| Formula | Case | Functional | Remark | Mass-weighted displacement ΔQ between the charge states (+2/+1) [amu^½ Å] | Largest displacement of an atom between the charge states (+2/+1) [Å] |
|---|---|---|---|---|---|
| low quartz (SiO2) | defect pair of substitutional F on the O site and the O vacancy, spin state with total moment 1 μB for defect charge +2 and 0 μB for defect charge +1, metastable form of the defect at charge +2 | HSE06 hybrid DFT | one charge is never the lowest (negative U); the pair isn't bound at some charges | 4.05 | 0.44 |